Computed values

At the vdW-DF-cx level, Pt substituting for Ir (13-fold site) in Ti5MnIr6 (Immm) (1 in 12) shows a DOS within ~0.4 eV of E_F of 0.723 states/eV per atom, a spin polarisation in the vicinity of the Fermi level of -11.49 %, a net spin magnetic moment per cell of 4.325 Bohr magnetons and a largest atomic spin magnetic moment of 2.900 Bohr magnetons. At the GAM level, O substituting for S in CoSeS (P213) (1 in 8) shows a DOS within ~0.4 eV of E_F of 0.754 states/eV per atom. At the r2SCAN+D3(BJ) level, a substitutional vanadium impurity at the Si site (site 2 of 2) in SiO2 (C2/c) (1-in-18 replacement) (remark: doubtful: the cell isn't fully relaxed) shows a net spin magnetic moment per cell of 1 Bohr magnetons and a largest atomic spin magnetic moment of 0.789 Bohr magnetons. According to HSE06, Al substituting for Zn (4-fold site) in Zn3Ga2Si3N8 (Cmm2) (1 in 6) has a calculated widest band gap in the vicinity of the Fermi level of 1.676 eV and a calculated electronic gap between occupied and empty levels of 0.000 eV.